{"formula": "Na2HPO4·H2O", "sg": "P-1", "xc": "r2SCAN", "√⟨u²⟩ per Cartesian component for Na at 0 K [Å]": 0.068, "√⟨u²⟩ per Cartesian component for H at 0 K [Å]": 0.133, "√⟨u²⟩ per Cartesian component for P at 0 K [Å]": 0.046, "√⟨u²⟩ per Cartesian component for O at 0 K [Å]": 0.067}
{"formula": "Rb3Sc3HfSe8", "sg": "R-3m", "xc": "r2SCAN+rVV10", "√⟨u²⟩ per Cartesian component for Rb at 0 K [Å]": 0.052, "√⟨u²⟩ per Cartesian component for Sc at 0 K [Å]": 0.048, "√⟨u²⟩ per Cartesian component for Hf at 0 K [Å]": 0.035, "√⟨u²⟩ per Cartesian component for Se at 0 K [Å]": 0.042}
{"formula": "Rb2Hg(SeO3)2", "sg": "R-3m", "xc": "r2SCAN", "√⟨u²⟩ per Cartesian component for Rb at 0 K [Å]": 0.052, "√⟨u²⟩ per Cartesian component for Hg at 0 K [Å]": 0.038, "√⟨u²⟩ per Cartesian component for Se at 0 K [Å]": 0.044, "√⟨u²⟩ per Cartesian component for O at 0 K [Å]": 0.072}
{"formula": "LaSbO4", "sg": "C2/c", "xc": "r2SCAN", "√⟨u²⟩ per Cartesian component for La at 0 K [Å]": 0.032, "√⟨u²⟩ per Cartesian component for Sb at 0 K [Å]": 0.030, "√⟨u²⟩ per Cartesian component for O at 0 K [Å]": 0.056}